{"compound": "C2GaHf4Te", "space_group": "P-6m2, no. 187", "method": "DFT (r2SCAN)", "absorptive part of the interband relative permittivity at 0.5 eV": 48, "absorptive part of the interband relative permittivity at 0.75 eV": 44, "absorptive part of the interband relative permittivity at 1 eV": 32, "absorptive part of the interband relative permittivity at 1.25 eV": 24, "absorptive part of the interband relative permittivity at 1.5 eV": 20, "absorptive part of the interband relative permittivity at 2 eV": 15}
{"compound": "Fe2As", "space_group": "F-43m", "method": "DFT (r2SCAN)", "formation enthalpy [eV/atom]": 0.05}